[HSE06 ΔSCF on r2SCAN+rVV10 geometries] amorphous InGaZnO4 surface with OH at an areal density of 6.9 nm⁻², F atom (in F5W; bonded to W, and to Ga of the surface) of the adsorbed product of the step O-H* + WF6 → O-WF5* + HF, 0.86 nm⁻² coverage (remark: not checked against measurements; one small patch, and a learned potential made the glass; the surface is metastable, as it has a lower form; the product may have lower forms): EB(F 1s) − EB(F 1s, F bonded to W in WF6 gas) = -2.95 eV